First-principles data

baddeleyite-type HfO2, titanium-on-hafnium substitution complexed with a barium-on-hafnium substitution, charge -1, spin 1/2, about C1 symmetry, nucleus: O with 3 Hf at 2.05 to 2.11 Å, 2.59 Å from the atom with the most spin by PBEsol on HSE06 geometries (remark: this charge is never the stable one) => a_iso(¹⁷O) -6.92 MHz, electron–nuclear dipolar coupling constant T for ¹⁷O (A∥ = A_iso + 2T) -6.42 MHz, electric quadrupole interaction constant eQV_zz/h of O-17 -0.44 MHz, Voronoi spin population of the atom 0.040 electrons
theta-Al2O3 [C2/m, monoclinic], aluminum vacancy complexed with a magnesium-on-aluminum substitution, charge -1, spin 3/2, on the Al site with 4 O at a mean 1.77 Å and the Al site with 6 O at a mean 1.93 Å, about Cs symmetry, nucleus: O with 3 Al at 1.92 to 1.94 Å, 1 Mg at 2.13 Å and 1 O at 2.17 Å, 3.4 Å from the atom with the most spin by DFT-HSE06 (remark: the ground state is unsure) => a_iso(¹⁷O) -12.5 MHz, electron–nuclear dipolar coupling constant T for ¹⁷O (A∥ = A_iso + 2T) -24.7 MHz, electric quadrupole interaction constant eQV_zz/h of O-17 -6.44 MHz, η 0.21, Voronoi spin population of the atom 0.441 electrons, integrated s spin density inside the atomic PAW sphere 0.008 electrons